{"formula": "Hf2Sn3S9Se", "sg": "No. 8", "case": "sheet, 2 layers", "xc": "HSE06+D3(BJ)", "conduction band minimum below the vacuum level [eV]": 5.13}
{"formula": "La2YGaN", "sg": "P4/mmm", "case": "neutral Ga-on-La antisite, 30-atom cell", "xc": "r²SCAN", "density of states within about 0.4 eV of the Fermi energy [states/eV per atom]": 0.564}
{"formula": "HfTiZnGa", "sg": "No. 119", "xc": "GGA-PBEsol", "ΔE_f [eV/atom]": -0.36}
{"formula": "Rb3Li3ZnCd2S6", "sg": "No. 22", "xc": "GGA-PBEsol", "CBM effective mass [m0]": 0.24}
{"formula": "Zr3TiTe12", "sg": "Cm", "xc": "PET-OMat-S (machine-learned potential)", "remark": "doubtful: it includes the strain energy of another functional's geometry", "ΔE_f [eV/atom]": -0.66}
{"formula": "Tl2GeF6", "sg": "Fm-3m", "case": "(110) surface, 6.0 Å film", "xc": "WC", "ionization potential [eV]": 7.79}
{"formula": "GaAlSeS", "sg": "No. 156", "xc": "DFT-LDA", "lowest q = 0 optical phonon frequency ν_opt (minus sign if imaginary) [cm⁻¹]": 73.74}
{"formula": "TaCo2Ni", "sg": "No. 123", "case": "neutral antisite Co on the Ni sublattice, 32-atom cell", "xc": "optPBE-vdW", "density of states within about 0.4 eV of the Fermi energy [states/eV per atom]": 0.743, "electron spin polarization in an energy window around E_F [%]": -28.83, "total spin magnetic moment of the cell [Bohr magnetons]": 6.752, "largest atomic spin magnetic moment [Bohr magnetons]": 0.460}